First-principles data

crystal & case & method & remark & E$_{TS}$ − E(separated reactants) [eV] & activation energy from the adsorbed state [eV] & inhibitor-induced shift in transition-state energy (inhibited minus uninhibited surface, each at its best site) [eV] & adsorbed-product state energy with respect to the isolated reactants [eV] & overall reaction energy, separated reactants to separated products [eV] \\
\hline
a-SiO$_{2}$ (4.1 OH/nm²) & reaction O-H* + HfCl4 → O-HfCl3* + HCl at a full inhibitor layer of CF3COOH (bound by CF3COOH + OH* → C2O2F3* + H2O; 3.4 per nm²), A = 1.45 nm² per cell & ωB97M-V//r²SCAN+rVV10 & not checked against measurements; one patch of a glass that a learned potential made; the slab has a lower form & 0.48 & 1.27 & 1.20 & 0.39 & 0.41 \\